| compound | system | functional | remark | result |
|---|---|---|---|---|
| beta-Si3N4 (0001) (clean surface) | Si atom (in F3Si; bonded to 3 F, and to N of the surface) of reacted SiF4 (split into F3Si (on N and Si) and F (on Si)), surface concentration Γ = 0.67 nm⁻² | r²SCAN ΔSCF on r²SCAN+rVV10 geometries | not checked against measurements; the surface is metastable, as it has a lower form; other products may be lower | ΔBE(Si 2p3/2) vs. gas-phase SiF4 (reference Si bonded to 4 F) -1.50 eV; initial-state contribution to the Si 2p3/2 core-level shift relative to Si bonded to 4 F in gas-phase SiF4 0.61 eV; Si 2p3/2 final-state shift (screening part only) vs. Si bonded to 4 F in SiF4(g) -2.11 eV |
| bare monoclinic HfO2(-111) | Si atom (bonded to 4 H, and to O of the surface) of intact adsorbed SiH4, coverage 0.76 per nm² | r²SCAN ΔSCF on r²SCAN+rVV10 geometries | not checked against measurements; at best metastable, as a reacted form is lower | ΔBE(Si 2p3/2) vs. gas-phase SiH4 (reference Si bonded to 4 H) -1.33 eV; initial-state contribution to the Si 2p3/2 core-level shift relative to Si bonded to 4 H in gas-phase SiH4 0.57 eV; Si 2p3/2 final-state shift (screening part only) vs. Si bonded to 4 H in SiH4(g) -1.90 eV |
| α-cristobalite SiO2(101) surface with 4.9 single silanol groups per nm² | Si atom (in C4H12NO3Si; bonded to H, O and N, and to O of the surface) of the adsorbed product of the step O-SiH2(NEt2)* + O3 → O-SiH(NEt2)(OOOH)* (earlier: SiH2(NEt2)2 binds at O-H and loses NEt2 as HNEt2), surface concentration Γ = 0.61 nm⁻² | PBEsol ΔSCF on r²SCAN+rVV10 geometries | not checked against measurements; the product may have lower forms | Si 2p3/2 CLS relative to gas-phase SiH2(NEt2)2 reference (Si bonded to 2 H and 2 N) 1.66 eV |